DFT results

r2SCAN predicts that GaB3Sb2As2 (space group Cm) (+1% uniaxial strain along [010]) has an energy relative to the unstrained cell of 1.027 meV/atom and a uniaxial stress, positive in tension of 1.798 GPa. r2SCAN predicts that AcSBr (space group P4/nmm, no. 129) (-1.2% uniaxial strain parallel to [001]) has an energy relative to the unstrained cell of 1.132 meV/atom and a uniaxial stress, positive in tension of -0.944 GPa. PET-OMAD-S (machine-learned potential) gives Cu2ZnGeTe3S (space group Cm, no. 8) (+3.6% uniaxial strain parallel to [010]) an energy relative to the unstrained cell of 6.550 meV/atom and a uniaxial stress, positive in tension of 2.338 GPa. r2SCAN predicts that LN-type zinc tin trioxide (+0.75% uniaxial strain parallel to [0001]) has an energy relative to the unstrained cell of 0.409 meV/atom and a uniaxial stress, positive in tension of 1.550 GPa. PBEsol gives B5N2P2As (space group I-4m2, no. 119) (-3% strain along [001], no Poisson relaxation) an energy relative to the unstrained cell of 12.03 meV/atom and a uniaxial stress, positive in tension of -13.37 GPa. PET-MAD-S 1.6 (machine-learned potential) predicts that hafnium zirconate (space group I-4m2, no. 119) ((001) biaxial strain, ε = -1.5%) has an energy relative to the unstrained cell of 5.304 meV/atom and a mean in-plane stress, positive in tension of -3.971 GPa. r2SCAN gives CrB-type YGe (space group Cmcm) (-3.6% uniaxial strain along [100], other dimensions held) (remark: doubtful) an energy relative to the unstrained cell of 15.80 meV/atom. GFN1-xTB (tight binding) gives gallium(II) oxide (space group Immm, no. 71) ((001) biaxial strain, ε = +1.5%) (remark: doubtful: it relaxed to a cell whose proportions differ from the given one's by over 8%) an energy relative to the unstrained cell of 3.211 meV/atom and a mean in-plane stress, positive in tension of 2.329 GPa. r2SCAN gives KAg3ZrSe4 (space group P-43m, no. 215) (+1.6% uniaxial strain parallel to [110]) an energy relative to the unstrained cell of 0.063 meV/atom and a uniaxial stress, positive in tension of 0.043 GPa. PBEsol predicts that antifluorite dipotassium telluride (+1.5% uniaxial strain parallel to [001]) has an energy relative to the unstrained cell of 0.568 meV/atom and a uniaxial stress, positive in tension of 0.285 GPa. EAM (force field) predicts that NiPt5Fe2 (space group I4/mmm) (-3.6% biaxial strain in the (001) plane) has an energy relative to the unstrained cell of 24.44 meV/atom and a mean in-plane stress, positive in tension of -8.400 GPa. OFR2 gives HfNb2N (space group P4/nmm, no. 129) (+3% biaxial strain in (001), no Poisson relaxation) an energy relative to the unstrained cell of 34.98 meV/atom and a mean in-plane stress, positive in tension of 11.93 GPa. TM predicts that aluminium monoxycarbide (space group P-4m2, no. 115) ((001) biaxial strain, ε = -2%) has an energy relative to the unstrained cell of 6.284 meV/atom and a mean in-plane stress, positive in tension of -4.581 GPa. r2SCAN gives SrIr2O6 (space group P-31m, no. 162) (+3.6% shear, axes [11-20] and [1-100]) (remark: doubtful) an energy relative to the unstrained cell of 2.284 meV/atom and a shear stress of 1.457 GPa. LDA predicts that dipotassium ditelluride (space group Pbam, no. 55) ((001) biaxial strain, ε = -0.8%) has an energy relative to the unstrained cell of 0.549 meV/atom and a mean in-plane stress, positive in tension of -0.340 GPa. PET-MAD-S 1.6 (machine-learned potential) predicts that Ba2Cu2STeSe (space group Cm, no. 8) ((001) biaxial strain, ε = +2%) has an energy relative to the unstrained cell of 4.020 meV/atom and a mean in-plane stress, positive in tension of 1.208 GPa.